First-principles data

| Compound | Space group | Method | Remark | Result |
|---|---|---|---|---|
| monoclinic RbHSe | P2₁/m | DFT (r2SCAN) | - | enthalpy of formation -0.83 eV per atom |
| Sn5GeSi3C | Cm | DFT (r2SCAN) | without LO-TO splitting | highest-frequency Γ mode without LO–TO splitting 547 1/cm |
| HfPdGe | F-43m | MS2 | - | volume per atom 18.6 Å3/atom |
| cubic TiCr₂ | Fd-3m | DFT (r2SCAN) | without LO-TO splitting | highest-frequency Γ mode without LO–TO splitting 411 1/cm |